DFT results

We ran HSE06+SOC on positive charge carriers (holes) in AgCuAl2Se4 [#121] and found that its peak relaxation-time-normalized power factor at room temperature is 11 ×10¹⁰ W/(m K² s), its peak relaxation-time-normalized power factor at 600 K is 36 ×10¹⁰ W/(m K² s) and its peak relaxation-time-normalized power factor at 900 K is 57 ×10¹⁰ W/(m K² s).
We ran HSE06+SOC on negative charge carriers (e⁻) in hafnium dioxide (HfO2) [#61] and found that its 600 K Seebeck coefficient when doped to 1e+18 carriers per cubic centimeter is -643 μV/K, its 600 K Seebeck coefficient when doped to 1e+19 carriers per cubic centimeter is -445 μV/K, its 600 K Seebeck coefficient when doped to 1e+20 carriers per cubic centimeter is -254 μV/K and its 600 K Seebeck coefficient when doped to 1e+21 carriers per cubic centimeter is -102 μV/K.
When AlOF [Pnma] (at 300 K) is calculated with r²SCAN, the κL is 6.0 W m⁻¹ K⁻¹, the kL (no isotope scattering) is 6.0 W m⁻¹ K⁻¹, the phonon thermal conductivity for a grain size of 100 nm is 4.6 W m⁻¹ K⁻¹, the thermal diffusivity of the lattice is 2.2 mm²/s, the isochoric heat capacity Cv is 2.76 MJ/(m³ K) and the anharmonic phonon line width in % of frequency (heat-capacity-weighted average) is 1.7.
We ran r²SCAN on PtIn2 [#225] (at 300 K) and found that its 50% thermal conductivity accumulation frequency is 43 cm⁻¹ and its 90% thermal conductivity accumulation frequency is 116 cm⁻¹.
We ran r2SCAN and HSE06 on NaNd2RuO6 [#14] and found that its highest polar longitudinal optical phonon frequency is 694 cm⁻¹.
When HgCdS2 [P3m1] is calculated with HSE06+SOC, the σa/τ (undoped, 900 K) is 0.0048 ×10¹⁸ per Ω m s and the intrinsic electrical conductivity in the c direction divided by the relaxation time at 900 K is 0.0044 ×10¹⁸ per Ω m s.
When Cs2RbV3F12 [#2] (at 300 K) is calculated with r2SCAN+U, the median group velocity of heat-carrying phonons along the direction of highest thermal conductivity is 1.5 km/s and the median τ of heat-carrying phonons along the κ_max direction is 0.62 ps.
When Ba5Al5Sn [#187] is calculated with r²SCAN, the intrinsic resistivity at 300 K is 82.0 μΩ·cm.
We ran r²SCAN on Ba3Pt4Al4 [#63] (remark: without LO-TO splitting) and found that its highest optical phonon frequency at Γ is 345 cm⁻¹.
We ran r2SCAN+U on Ba2NiO4 [#139] and found that its centroid of the Ba-projected phonon DOS is 113 cm⁻¹, its centroid of the Ni-projected phonon DOS is 243 cm⁻¹ and its centroid of the O-projected phonon DOS is 310 cm⁻¹.
We ran r2SCAN+SOC on electrons in Rb2Pd(NO2)2Cl2 [Cmce] and found that its 600 K Seebeck coefficient when doped to 1e+18 carriers per cubic centimeter is -772 μV/K, its 600 K Seebeck coefficient when doped to 1e+19 carriers per cubic centimeter is -574 μV/K, its 600 K Seebeck coefficient when doped to 1e+20 carriers per cubic centimeter is -375 μV/K and its 600 K Seebeck coefficient when doped to 1e+21 carriers per cubic centimeter is -178 μV/K.
We ran r2SCAN+rVV10 on BaAl2Se4 [#66] and found that its energy above the convex hull is 0.0 meV/atom, its E_coh is 4.45 eV atom⁻¹ and its calculated density is 4.21 g/cc. As measured, BaAl2Se4 (P4/nnc) has a density of 4.18 g/cm³ (directly measured density).